First-principles data

intermetallic La2Au6Al (11-20) (P-3m1) (12.5 Å film) was studied in r²SCAN, where its surface energy σ equals 0.92 J/m^2. The (11-20) surface of Cs5AuAs2 (R-3m) (15.3 Å film) was studied in r²SCAN, where its surface energy σ equals 0.29 J/m^2. A (001) slab of scandium copper silicide (ScCu2Si) (Cmcm) (6.3 Å film) was studied in BEEF-vdW (remark: doubtful: it includes the strain energy of another functional's geometry), where its surface energy σ equals 1.64 J/m^2. intermetallic Ca3Sn (0001) (P63/mmc) (5.6 Å film) was studied in optB88-vdW (remark: doubtful: it includes the strain energy of another functional's geometry), where its surface energy σ equals 0.75 J/m^2. intermetallic Ta5W4Pd (110) (P4/mmm) (9.1 Å film) was studied in SG4 (remark: doubtful: it includes the strain energy of another functional's geometry), where its surface energy σ equals 2.98 J/m^2. Within r2SCAN+D3(BJ), CuIn2AsS2 (100) (I-4m2) (10.2 Å film) is found to have a surface energy σ of 0.70 J/m^2. AlB2-type zirconium diboride (10-11) (6.5 Å film) was studied in r²SCAN, where its surface energy σ equals 2.92 J/m^2. Within r²SCAN, a (010) slab of platinum nickel germanide (PtNiGe2) (P21/m) (7.2 Å film) is found to have a surface energy σ of 1.43 J/m^2.